Simulation summary

| compound | space group | system | functional | result |
|---|---|---|---|---|
| Al2Cu | No. 140 | Cl-O complex (off-center substitutional Cl at the Al site, interstitial O), structure: θ phase, supercell: 96 sites, pair distance: 4.26 Å, shared host neighbours: none, Cl coordination: 3 Al, O coordination: 4 Al | DFT-r2SCAN | minimum O-Al distance 1.90 Å |
| AlNi | No. 221 | complex of substitutional Cu_Ni with off-centre O_Ni, CsCl-type structure, 108-site supercell, pair separation 2.06 Å (ideal site separation 2.86 Å), 4 shared host neighbours, O coordinated by 4 Al | DFT-r2SCAN | minimum O-Al distance 1.98 Å; O off-site displacement 1.14 Å |